DFT results

## cubic IrRhZnSi [No. 216]
PBEsol results
computed band gap: 0.00 eV

## Y3Sc2GaN6 [Cmmm], on the lattice of Y3Sc2InN6
B3PW91 results
computed band gap: 1.55 eV

## YScAl2N4 [R3m]
SevenNet-0 (machine-learned potential) results
elastic constant C44: 95.75 GPa
Poisson's ratio (Hill average): 0.383
longitudinal speed of sound in a polycrystal: 8.215 km/s
transverse speed of sound in a polycrystal: 3.580 km/s
elastic Debye temperature: 543.2 K

## tetragonal Ru3Cu2Al5 [No. 123]
mBEEF results
volume: 13.0 Å³/atom

## cubic Ta6NiPt [No. 200]
HISS results
remark: doubtful: the average over energy may be far from the value at the Fermi level itself, and can even change the other way
density of states within about 0.4 eV of the Fermi level: 0.704 states/eV per atom

## 4H-SiC, -1.2% isotropic strain within the (0001) plane
PBEsol+D3(BJ) results
computed band gap: 2.01 eV
experiment: unstrained SiC (4H, P63mc): band gap 3.2 eV (300 K)

## orthorhombic Bi4Te3O4 [No. 38]
r²SCAN results
density of states within about 0.4 eV of the Fermi level: 0.145 states/eV per atom

## tetragonal Ca3PbS4 [No. 123]
PET-OMAD-S (machine-learned potential) results
volume: 23.3 Å³/atom

## tetragonal W2IrRh [No. 139]
PBEsol results
phonon-limited resistivity at 300 K: 7.5 μΩ cm

## hexagonal Ca2Rh6GaSnGe2 [No. 187]
HSE06 results
formation energy: -0.82 eV/atom

## trigonal ordered Mg0.375Zn0.625S [No. 156]
PET-OMat-S (machine-learned potential) results
mean lattice thermal conductivity at 300 K: 12.27 W/(m K)
lattice thermal conductivity across the c axis at 300 K: 14.24 W/(m K)
lattice thermal conductivity along the c axis at 300 K: 8.322 W/(m K)
mean lattice thermal conductivity at 300 K with a single isotope of each element: 12.70 W/(m K)

## monoclinic SnSi6C [No. 6], -2.25% isotropic strain within the (100) plane
PBEsol results
remark: doubtful
lowest optical phonon at the zone centre (negative if imaginary): 31.15 cm⁻¹

## tetragonal Pb4CdS5 [No. 79]
r2SCAN+rVV10+SOC results
volume: 25.0 Å³/atom

## trigonal Hf2PtSe4Te2 [No. 156]
rVV10+SOC results
density of states within about 0.2 eV of the Fermi level: 0.201 states/eV per atom

## orthorhombic perovskite LaYO3, +2.4% isotropic strain within the (001) plane
PBEsol results
static dielectric constant: 36.5
experiment: LaYO3 (Pnma): static permittivity 29 (film, La2O3 and Y2O3 combined 1:1)

## tetragonal TiTaWAg [No. 99]
MACE-MPA-0 (machine-learned potential) results
shear modulus (Hill average): 61.93 GPa
Young's modulus (Hill average): 163.2 GPa
elastic constant C11: 266.5 GPa
elastic constant C12: 131.8 GPa
elastic constant C13: 121.8 GPa
elastic constant C33: 146.0 GPa

## monoclinic ordered LiGaSe1.5Te0.5 [No. 5], -2% isotropic strain within the (010) plane
PBEsol results
remark: without LO-TO splitting
highest zone-center phonon frequency: 354 cm-1

## η-Mn3N2 [No. 139], -1.5% isotropic strain within the (001) plane
r²SCAN results
lattice constant a: 2.917 Å
density: 6.206 g/cm³
mean distance to the nearest neighbour: 1.990 Å
shortest distance from Mn to its first shell of neighbours: 1.941 Å
longest distance from Mn to its first shell of neighbours: 2.109 Å
experiment: unstrained Mn3N2 (I4/mmm): a = 2.977, c = 12.265 Å (powder, XRD Rietveld refinement)

## tetragonal Cs2PdH4 [No. 136], +2.4% uniaxial strain parallel to [001]
r²SCAN results
static dielectric constant: 5.8

## TaV2Mo5 [I4/mmm]
LDA results
density of states within about 0.2 eV of the Fermi level: 0.542 states/eV per atom

## NaCl-type SnAs, under 3 GPa pressure
PBEsol results
density of states within about 0.2 eV of the Fermi level: 0.301 states/eV per atom
mean Fermi velocity: 15.49 10⁵ m/s
shear modulus (Hill average): 38.09 GPa
Young's modulus (Hill average): 99.85 GPa
elastic constant C11: 192.6 GPa
elastic constant C12: 35.56 GPa

## AgIr7 [P4/mmm], -1% biaxial strain in the (110) plane
PBEsol results
lowest optical phonon at the zone centre (negative if imaginary): 53.24 cm⁻¹

## tetragonal TaNi2Ag [No. 123]
MACE-MPA-0 (machine-learned potential) results
formation energy: -0.05 eV/atom

## trigonal Cs2HfF6 [No. 164], in the Fr2HfF6 lattice
HSE06 results
computed band gap: 9.32 eV

## trigonal NbMoGe2 [No. 156]
HSE06 results
computed band gap: 0.00 eV

## orthorhombic Sc2MoN4 [No. 70]
PBEsol results
volume: 12.6 Å³/atom

## hexagonal Mn3Pb [No. 194]
MACE-MPA-0 (machine-learned potential) results
shear modulus (Hill average): 42.57 GPa
Young's modulus (Hill average): 63.74 GPa
elastic constant C11: 74.99 GPa
elastic constant C12: -2.92 GPa
elastic constant C13: -23.24 GPa
elastic constant C33: 77.12 GPa

## Cs2SnCl4IBr [I4mm]
r²SCAN results
mean electron effective mass: 0.49 m_e

## trigonal Hf3S3Se2Te [No. 156]
r2SCAN+rVV10 results
remark: without LO-TO splitting
highest zone-center phonon frequency: 317 cm-1

## tetragonal ordered Zr0.5Ti0.5CoCuIn [No. 115], +0.8% isotropic strain within the (110) plane
PBEsol results
remark: without LO-TO splitting
highest zone-center phonon frequency: 239 cm-1

## Mg2LaPd2 [I4/mmm]
PBEsol results
elastic constant C33: 118.7 GPa
elastic constant C44: 15.09 GPa
Drude plasma energy (mean over directions): 4.736 eV
Drude plasma energy (in the basal plane): 4.673 eV
Drude plasma energy (along c): 4.857 eV
resistivity times mean free path, ρλ (mean over directions): 14.00 10⁻¹⁶ Ω m²

## rhombohedral ordered Ga0.4Sc0.4Al0.2N [No. 160], under 3 GPa pressure
HSE06 results
computed band gap: 1.84 eV